| compound | symmetry | functional | formation enthalpy [eV atom⁻¹] |
|---|---|---|---|
| K8OSe3 | Pm-3m, No. 221 | HSE06 | -1.1 |
| Ca7Mg2Se5Te4 | P-3m1, No. 164 | r²SCAN | -1.9 |
| K2Te4Ti3 | C2/m, No. 12 | r²SCAN+rVV10 | -0.8 |
| BeF4LuO4PZn | I-4m2, No. 119 | r²SCAN | -3.1 |
| LaNi4ScY2 | Pmm2, No. 25 | r²SCAN | -0.3 |
| CsCu6 | P-3m1 | r²SCAN+rVV10 | 0.1 |
| Se4Tl2Zn3 | Ibam, No. 72 | r²SCAN | -0.7 |
| PtTi5O12 | P-421m | r²SCAN+U | -2.9 |